formula & symmetry & theory & result \\
\hline
RbAs4O6At & P6/mmm & r2SCAN+rVV10 & formation energy -1.39 eV per atom \\
LaScGe & I4/mmm & r2SCAN & mean Bader basin volume (La) 27.0 Å³; mean Bader basin volume (Sc) 16.4 Å³; mean Bader basin volume (Ge) 34.8 Å³ \\